α-cristobalite SiO2(101) with 4.9 single silanols per nm², band of the O-H stretch of OH bonded to Si (2 modes per cell) at the reacting site before the step O-H* + SiMe2(NMe2)2 → O-SiMe(NMe2)2* + CH4, 1.6 nm² cell by rev-vdW-DF2 => average interatomic distance in the bonds that stretch 0.976 Å
Si(100)-(2×1), with one H on each dimer atom, band of the Mo-Cl stretch of Cl bonded to Mo (mixed with the skeletal bend at Mo bonded to Cl, two O and Si; one mode per cell) at the reacting site after the step Si-H* + MoO2Cl2 → Si-MoO2Cl* + HCl, 1.2 nm² cell by r2SCAN+rVV10 (remark: the product may have lower forms) => average interatomic distance in the bonds that stretch 2.259 Å, k∥ (Cartesian, interatomic, along the bond) 16.0 eV/Å², assigned motion's contribution to the vibrational band 77 %